Computed values

When Cu1 W1 (P-1) is calculated with DFT-r2SCAN, the volume per atom is 14 Å³ per atom. When S1 Se5 Ti3 (P3m1) is calculated with rVV10, the DOS within ~0.2 eV of EF is 0.324 states/eV per atom, the polycrystalline shear modulus in the Voigt-Reuss-Hill approximation is 23.09 GPa, the Hill-averaged Young's modulus is 57.79 GPa, the elastic constant C11 is 108.5 GPa, the elastic constant C12 is 26.91 GPa and the elastic constant C13 is 17.37 GPa.